[r2SCAN+rVV10] Ca/Hf co-substituted wurtzite GaN with cation-site fractions of 16.7% Ca and 16.7% Hf, (0001) film at +2% biaxial strain, one quasi-random Ga32Ca8Hf8N48 cell: mean Born effective charge of Ga, ⊥ c = 2.76 e, average Born effective charge of Ga, ∥ c = 2.81 e, mean Born effective charge of Ca, ⊥ c = 2.16 e, average Born effective charge of Ca, ∥ c = 2.32 e, mean Born effective charge of Hf, ⊥ c = 3.47 e, average Born effective charge of Hf, ∥ c = 4.01 e
[r2SCAN+rVV10] Zn/Nb co-substituted wurtzite GaN with cation-site fractions of 16.7% Zn and 8.33% Nb, stress-free, one quasi-random Ga36Zn8Nb4N48 cell: mean Born effective charge of Ga, ⊥ c = 2.72 e, average Born effective charge of Ga, ∥ c = 2.83 e, mean Born effective charge of Zn, ⊥ c = 1.91 e, average Born effective charge of Zn, ∥ c = 2.10 e, mean Born effective charge of Nb, ⊥ c = 3.93 e, average Born effective charge of Nb, ∥ c = 4.52 e
[r2SCAN+rVV10] GaN (wurtzite), Gd content 8.33% of cation sites, (0001) film at -2% biaxial strain, one quasi-random Ga44Gd4N48 cell: mean Born effective charge of Ga, ⊥ c = 2.63 e, average Born effective charge of Ga, ∥ c = 2.79 e, mean Born effective charge of Gd, ⊥ c = 3.23 e, average Born effective charge of Gd, ∥ c = 3.39 e, mean Born effective charge of N, ⊥ c = -2.68 e, average Born effective charge of N, ∥ c = -2.84 e
[r2SCAN+rVV10] monoclinic P21/c ZrO₂ co-doped with Ga (3.12%) and Nb (3.12%) on the cation sublattice, stress-free, one quasi-random Zr30GaNbO64 cell: mean Z* of Ga = 3.72 e, mean Z* of Zr = 5.31 e, mean Z* of Nb = 6.22 e, mean Z* of O = -2.64 e